DFT (r2SCAN) gives Rb2Zn3RuF12 [R-3m] a c-axis hole mass mh,c of 34 m₀.

DFT (r2SCAN) gives GdCoH3 [Cmcm] a hole eff. mass (a direction) of 2.1 m₀, a c-axis hole mass mh,c of 2.8 m₀ and a hole effective mass along the b axis of 11 m₀.

DFT (r2SCAN) predicts that CuHgF3 [P-1] has a hole mass along an axis tilted 15° from [111] of 8.7 m₀ and a hole mass along an axis tilted 10° from [11−1] of 31 m₀.

r2SCAN+rVV10 predicts that C6H4N2O7U [C2] has a mh* (18° from c) of 9.3 m₀, a hole effective mass along the b axis of 16 m₀ and a m* of holes at 18° from the normal to (100) of 39 m₀.

r2SCAN+rVV10 predicts that Na2SbAsTe4 [P2/m] has a hole effective mass along the b axis of 0.29 m₀, a m* of holes at 6° from the normal to (100) of 1.1 m₀ and a mh* (6° from c) of 2.8 m₀.

DFT (r2SCAN) predicts that InNb2F11 [Ibam] has a c-axis hole mass mh,c of 2.1 m₀, a hole effective mass along the b axis of 6.8 m₀ and a hole eff. mass (a direction) of 12 m₀.

r2SCAN+rVV10 predicts that Cs3Zr7BCl20 [R-3c] has a hole effective mass in the ab plane of 8.3 m₀ and a c-axis hole mass mh,c of 6.6 m₀.

DFT (r2SCAN) gives RhGeF6 [P-1] a hole mass along an axis tilted 14° from [01−1] of 4.8 m₀, a mh* (16° from a) of 12 m₀ and a hole mass along an axis tilted 10° from [1−1−1] of 24 m₀.

r2SCAN+rVV10 gives C16H17N [P21] a hole eff. mass (a direction) of 3.0 m₀ and a hole effective mass along the b axis of 17 m₀.

r2SCAN+U gives P2-type NaCoO2 a hole effective mass in the ab plane of 3.5 m₀ and a c-axis hole mass mh,c of 3.0 m₀.

r2SCAN+rVV10 gives NpSe2Cl2 [C2/m] a hole mass along an axis tilted 3° from [101] of 1.8 m₀, a hole mass along an axis tilted 3° from [10−1] of 8.3 m₀ and a hole effective mass along the b axis of 14 m₀.

r2SCAN+rVV10 predicts that C24H22N4O8S2 [P-1] has a hole effective mass at 5° from the b axis of 16 m₀.

r2SCAN+U+rVV10 gives CuCoBrCl3 [P1] a mh* (5° from c*) of 1.8 m₀, a hole effective mass at 7° from the b axis of 5.2 m₀ and a mh* (8° from a) of 6.0 m₀.

r2SCAN+rVV10 predicts that C26H32N10NiS2 [P-1] has a hole mass along an axis tilted 11° from [1−1−1] of 46 m₀.

DFT (r2SCAN) predicts that K2SmMoO4(PO4) [Ibca] has a hole eff. mass (a direction) of 1.8 m₀ and a hole effective mass along the b axis of 5.8 m₀.

DFT (r2SCAN) predicts that FrLaNb2O7 [P4/mmm] has a hole effective mass in the ab plane of 2.1 m₀.

r2SCAN+rVV10 gives LaSBr [P21/c] a c-axis hole mass mh,c of 0.46 m₀, a hole effective mass along the b axis of 5.3 m₀ and an effective mass of holes normal to the (100) plane of 26 m₀.

r2SCAN+rVV10 gives ordered CsTe0.5S1.5 [P21/c] a mh* (3° from a) of 3.9 m₀, a mh* (3° from c*) of 9.7 m₀ and a hole effective mass along the b axis of 11 m₀.

DFT (r2SCAN) predicts that Sr2LaOsO6 [P21/c] has a hole effective mass along the b axis of 2.0 m₀ and a hole eff. mass (a direction) of 2.8 m₀.

r2SCAN+rVV10 gives C14H12N2O4S [P21] a hole eff. mass (a direction) of 4.0 m₀ and a hole effective mass along the b axis of 24 m₀.

DFT (r2SCAN) gives Y(OH)3 [R-3] a hole effective mass in the ab plane of 7.1 m₀ and a c-axis hole mass mh,c of 6.1 m₀.

DFT (r2SCAN) predicts that HfZr2Au4Sn4 [I-42m] has a hole effective mass in the ab plane of 0.36 m₀.

r2SCAN+U gives CoMnO4 [C2/c] a mh* (10° from c*) of 2.3 m₀, a hole effective mass along the b axis of 10 m₀ and a mh* (10° from a) of 11 m₀.

DFT (r2SCAN) predicts that Ca4YO(BO3)3 [Cm] has a hole effective mass along the b axis of 2.5 m₀, a hole mass along an axis tilted 15° from [101] of 2.9 m₀ and a hole mass along an axis tilted 28° from [10−1] of 21 m₀.